Computed values

crystal & symmetry & functional & remark & result \\
\hline
Cmce CoGe2(110) on Fm-3m Au(100) & - & r2SCAN+rVV10 & - & work of separation 2.61 J/m²; shortest distance across 2.52 Å; contact potential -0.509 eV \\
Fe$_{5}$Co$_{3}$ & Im$\bar{3}$m & DFT-r2SCAN & - & bulk modulus 206 GPa \\
Fe$_{4}$Pt & I4/m & DFT-r2SCAN & - & volume 13 Å³ per atom \\
MoTeSe on InSe & - & r2SCAN+rVV10 & - & binding energy 14.4 meV/Å²; spacing 3.49 Å; interface dipole -0.00232 eV \\
aluminum arsenide (110) contacted by zirconium digermanide & - & r2SCAN with HSE06 band edges & this method failed a lab check: a barrier's change between two contacts on one III–V crystal; this method failed a lab check: a barrier's change between two nitrides or other such compounds on Si or Ge & electron barrier 0.757 eV; hole barrier 1.24 eV \\
film of copper vanadium selenide (110) on tetragonal barium titanate (110), coincidence cell 2 & - & r2SCAN+rVV10 with HSE06 band edges & - & valence offset (film less substrate) 2.18 eV; conduction offset (film less substrate) 0.590 eV \\
R-3m Bi3Se4(0001) on R-3 CaSnF6(01-12) & - & r2SCAN+rVV10 & this method failed a lab check: work of separation & work of separation 0.232 J/m² \\
indium (101) in contact with dimolybdenum carbide (111) & - & r2SCAN+rVV10 & - & work of separation 2.46 J/m²; work of adhesion (at most twice the metal's surface energy) 1.03 J/m²; contact angle 0 degrees; spacing 1.42 Å \\
Ba$_{3}$In$_{2}$O$_{6}$ (001)/strontium sulfide (100) junction & - & r2SCAN+rVV10 & - & work of separation 1.34 J/m²; shortest distance across 2.50 Å; interface dipole -1.50 eV \\
Zn$_{0.375}$Cd$_{0.625}$S$_{0.0625}$Se$_{0.9375}$/Al$_{0.6875}$Ga$_{0.3125}$As$_{0.5}$Sb$_{0.5}$ heterostructure, pseudomorphic on ZnS$_{0.25}$Te$_{0.75}$(110) & - & HSE06 + SOC & - & hole barrier from the first layer into the second -1.08 eV; calculated first layer's gap 1.66 eV; calculated second layer's gap 1.57 eV \\
film of silica (101) [P4$_{1}$2$_{1}$2] on hexagonal cadmium selenide (10$\bar{1}$0), coincidence cell 2 & - & r2SCAN+rVV10 with HSE06 band edges & - & valence offset (film less substrate) -3.14 eV; conduction offset (film less substrate) 2.95 eV \\
YCu$_{5}$ (0001)/AlInAs$_{2}$ (001) [zincblende (100)] junction & - & r2SCAN+rVV10 & - & shortest distance across 2.34 Å; interface dipole 0.237 eV \\
YAl$_{2}$Si$_{2}$ & P$\bar{3}$m1 & DFT-r2SCAN & - & shear modulus 46 GPa; Young's modulus 117 GPa \\
Cu$_{3}$FeS$_{4}$ & I$\bar{4}$2m & DFT-r2SCAN & - & volume 18 Å³ per atom \\
bilayer with carbon monofluoride on top of titanium nitride bromide & - & HSE06 with r2SCAN's spin-orbit shift & - & calculated lower sheet's gap 1.60 eV; calculated upper sheet's gap 4.91 eV \\
niobium tetratelluride (110)/Ca$_{2}$ZnN$_{2}$ (110) junction & - & r2SCAN+rVV10 & - & shortest distance across 2.25 Å; interface dipole 0.618 eV \\